Computed values

formula; system; method; remark; change in the interfacial barrier EC − EF on ferroelectric switching (P away from minus toward the electrode) [eV]
shorted ferroelectric capacitor with P4mm BaTiO₃(001) meeting the terminal Co plane of CoAl(001) at both interfaces; 16 cation planes thick, ending in TiO2 below and BaO above, CsCl-type CoAl strained to fit the film, abrupt single-domain model, at the top electrode; LDA on r2SCAN+rVV10 geometries; "the same calculation in r2SCAN+rVV10 missed its lab check; carriers spilled into the film in r2SCAN+rVV10, so barriers and fields reflect a pinned band edge, not the interface; sensitive to spin; includes any change in the interface's bonding"; 0.55
a shorted capacitor of polar (Pca21) ZrO2 (111) between V-ended VN(111) electrodes; 6 cation planes thick, rock-salt VN strained to fit the film, abrupt single-domain model, polarization counted from cubic fluorite; spin-polarized r2SCAN+rVV10 on geometries relaxed without spin; "the same calculation in r2SCAN+rVV10 missed its lab check; the electrode is strained by up to 6.5%; an electrode reconstructed; includes any change in the interface's bonding"; -0.28
short-circuited Pt(001)/BaTiO₃(001)/Pt(001) capacitor with a tetragonal P4mm film; 17 cation planes thick, ending in BaO, at -3% biaxial strain, fcc Pt strained to fit the film, single domain; PBEsol with a finer k-mesh on r2SCAN+rVV10 geometries; "the same calculation in r2SCAN+rVV10 missed its lab check; an interface reacted; includes any change in the interface's bonding"; -0.33
P4mm PbZr₀.₅Ti₀.₅O₃(001) ferroelectric capacitor with RuO₂-terminated SrRuO₃(001) top and bottom electrodes in short circuit; 17 cation planes thick, ending in PbO, ordered alloy, cubic perovskite SrRuO3 strained to fit the film, abrupt single-domain model; TASK on r2SCAN+rVV10 geometries; "the same calculation in r2SCAN+rVV10 missed its lab check; sensitive to spin; includes any change in the interface's bonding"; 1.35
ferroelectric Pca2_1 Hf₀.₅Zr₀.₅O₂(001) film sandwiched between W(110) electrodes under short-circuit conditions; 8 cation planes thick, ordered alloy, bcc W strained to fit the film, abrupt single-domain model, polarization counted from cubic fluorite, with 1 O added for each outermost cation at its top interface, at the top electrode; RPBE on r2SCAN+rVV10 geometries; "the same calculation in r2SCAN+rVV10 missed its lab check; includes any change in the interface's bonding"; 0.61
short-circuited Cu(001)/PbZr₀.₅Ti₀.₅O₃(001)/Cu(001) capacitor with a tetragonal P4mm film; 17 cation planes thick, ending in (Zr,Ti)O2, ordered alloy, fcc Cu strained to fit the film, abrupt single-domain model; LDA on r2SCAN+rVV10 geometries; "the same calculation in r2SCAN+rVV10 missed its lab check; a band edge may be pinned at the Fermi level; includes any change in the interface's bonding"; 1.03
ferroelectric Pca2_1 Hf₀.₅Zr₀.₅O₂(001) film sandwiched between Mo(110) electrodes under short-circuit conditions; 8 cation planes thick, ordered alloy, bcc Mo strained to fit the film, abrupt single-domain model, polarization counted from cubic fluorite, with 1/6 O removed for each outermost cation at its top interface, at the bottom electrode; PBEsol with a finer k-mesh on r2SCAN+rVV10 geometries; "the same calculation in r2SCAN+rVV10 missed its lab check; includes any change in the interface's bonding"; 0.21
P4mm BaTiO₃(001) ferroelectric capacitor with RuO₂-terminated SrRuO₃(001) top and bottom electrodes in short circuit; abrupt interfaces, cubic-phase perovskite SrRuO₃ strained to match a single-domain, BaO-terminated film of 21 cation planes; LDA on r2SCAN+rVV10 geometries; "the same calculation in r2SCAN+rVV10 missed its lab check; sensitive to spin; a band edge is near the Fermi level in r2SCAN+rVV10, so carriers may spill into the film; includes any change in the interface's bonding"; 0.76